Simulation summary

OFR2 predicts that BaCa2RuFe2O9 in #156 has a net moment of 0.68 μB/atom.